Crystal & Functional & Remark & Result \\
\hline
N adatom on free-standing monolayer 2H-MoTe₂ & rev-vdW-DF2 & - & stable defect charge q (E_F = midgap) 0.00 e \\
Br substituting for Te in free-standing monolayer GaTe & dielectric-dependent range-separated hybrid r²SCAN & - & stable defect charge q (E_F = midgap) 1 e; maximum stable charge state 1 e; q_min (stable charge states) -1 e \\
2% biaxially tensile-strained free-standing ML 2H-MoS₂ containing one N_S defect & rev-vdW-DF2 & - & stable defect charge q (E_F = midgap) 0.00 e \\
vacancy of As in free-standing monolayer arsenene (buckled honeycomb) & rev-vdW-DF2 & - & stable defect charge q (E_F = midgap) 0.00 e \\
2% biaxially tensile-strained free-standing ML 2H-WSe₂ containing one C_Se defect & r²SCAN+rVV10 & - & stable defect charge q (E_F = midgap) 0.00 e \\
free-standing 1T-ZrS₂ monolayer with As at the S site & dielectric-dependent range-separated hybrid r²SCAN & a further charge may be stable & stable defect charge q (E_F = midgap) -1 e; maximum stable charge state 2 e; q_min (stable charge states) -1 e \\
an adatom of Sn on free-standing monolayer 1T-SnSe2 & DFT-HSE06 & - & stable defect charge q (E_F = midgap) 1 e; maximum stable charge state 2 e; q_min (stable charge states) 0.00 e \\
W-site La in free-standing 2H-WS₂ single layer & DFT-HSE06 & a further charge may be stable; a charge is only barely stable & stable defect charge q (E_F = midgap) -1 e; maximum stable charge state 1 e; q_min (stable charge states) -2 e \\
Cr interstitial inside the layer of free-standing monolayer 2H-MoSe₂ & r²SCAN+rVV10 & - & stable defect charge q (E_F = midgap) 0.00 e \\
adatom of H on the Se face on free-standing monolayer WSSe (Janus 2H) & rev-vdW-DF2 & - & stable defect charge q (E_F = midgap) 0.00 e \\
Si on Ga's site in free-standing monolayer GaSe & DFT-HSE06 & - & stable defect charge q (E_F = midgap) 1 e; maximum stable charge state 1 e; q_min (stable charge states) -1 e \\
Cu adatom on free-standing monolayer black phosphorus & rev-vdW-DF2 & - & stable defect charge q (E_F = midgap) 0.00 e \\
Se adatom on a freestanding 1T-phase HfSe₂ monolayer & DFT-HSE06 & - & stable defect charge q (E_F = midgap) 0.00 e; only stable charge state q 0.00 e \\
S substituting for Se in free-standing monolayer InSe & rev-vdW-DF2 & - & stable defect charge q (E_F = midgap) 0.00 e \\
an adatom of K on free-standing monolayer 1T-PtS2 & rev-vdW-DF2 & - & stable defect charge q (E_F = midgap) 1 e \\
an adatom of Cl on free-standing monolayer 1T-ZrSe2 & r²SCAN+rVV10 & - & stable defect charge q (E_F = midgap) -1 e \\
free-standing 1T-PtSe₂ monolayer with S at the Se site & dielectric-dependent range-separated hybrid r²SCAN & - & stable defect charge q (E_F = midgap) 0.00 e; only stable charge state q 0.00 e \\
Au adatom on free-standing monolayer 2H-WTe₂ & dielectric-dependent range-separated hybrid r²SCAN & a further charge may be stable & stable defect charge q (E_F = midgap) 0.00 e; maximum stable charge state 1 e; q_min (stable charge states) -1 e \\
free-standing 1T-SnS₂ monolayer with Cu at the Sn site & rev-vdW-DF2 & a further charge may be stable & stable defect charge q (E_F = midgap) 0.00 e \\
Si on an outer site of N in free-standing monolayer MoSi2N4 & dielectric-dependent range-separated hybrid r²SCAN & - & stable defect charge q (E_F = midgap) -1 e; maximum stable charge state 0.00 e; q_min (stable charge states) -1 e \\
W_B defect in a freestanding h-BN monolayer & rev-vdW-DF2 & - & stable defect charge q (E_F = midgap) 0.00 e \\
S_Sn substitutional impurity in free-standing monolayer SnS with a puckered honeycomb lattice & r²SCAN+rVV10 & - & stable defect charge q (E_F = midgap) -2 e \\
adsorbed gold atom on a freestanding β-Sb monolayer & dielectric-dependent range-separated hybrid r²SCAN & - & stable defect charge q (E_F = midgap) 0.00 e; maximum stable charge state 1 e; q_min (stable charge states) -1 e \\
free-standing 1T-HfS₂ monolayer with P at the S site & dielectric-dependent range-separated hybrid r²SCAN & - & stable defect charge q (E_F = midgap) -1 e; maximum stable charge state 2 e; q_min (stable charge states) -1 e \\